Calculated properties

crystal; symmetry; theory; remark; ΔH_mix relative to InSb (F-43m) and InAs (F-43m) [meV atom⁻¹]
ordered InSb0.25As0.75; P-43m, No. 215; HSEsol; doubtful: it includes the strain energy of another functional's geometry; 15.50
ordered InSb0.5As0.5; P-4m2, No. 115; DFT-PBE; -; 21.08